{"compound": "Fe2PtCo", "space_group": "I4/mmm", "method": "DFT (LDA)", "magnetic moment [μB per atom]": 1.7}
{"compound": "Mn2FeNi3", "space_group": "Pmmm", "system": "-3% strain applied along the [100] axis", "method": "DFT-PBEsol", "magnetic moment [μB per atom]": 1.0}
{"compound": "Cs4CuVF8", "space_group": "I4/mcm", "method": "DFT (r2SCAN)", "magnetic moment [μB per atom]": 0.3}
{"compound": "manganese monoxide (MnO)", "space_group": "I-4m2", "system": "-0.75% equibiaxial strain in (001)", "method": "DFT (LDA)", "magnetic moment [μB per atom]": 0.0}